| Formula | System | Method | Remark | Result |
|---|---|---|---|---|
| H-covered Si(110) | reaction Si2H6(g) + H* → SiH3* + SiH4(g) (exchange with a surface group; the molecule's Si atom gives one of its own H atoms to the leaving group, and takes the surface's) at a surface Si atom, 1.25 nm² cell | r²SCAN+rVV10 | not checked against measurements | E$_{ads}$ of the unreacted molecule (negative = bound) -0.21 eV; energy of the separated products relative to the separated reactants -0.20 eV; energy of the adsorbed products relative to the separated reactants, before desorption -0.35 eV; energy needed to release the adsorbed product into the gas phase 0.15 eV |
| (101) surface of α-cristobalite SiO$_2$ with 4.9 Q³ silanols per nm² | reaction O-AlBr2* + H → O-AlBr* + HBr (ligand's removal by a hydrogen atom; following O-H* + AlBr3 → O-AlBr2* + HBr; the grafted Al is bonded to one O and one OH of the surface), 1.63 nm² surface cell | HSE06-D3(BJ)//r²SCAN+rVV10 | not checked against measurements; no other adsorption site was searched | binding energy of the reactant to the surface (negative if bound) -0.02 eV |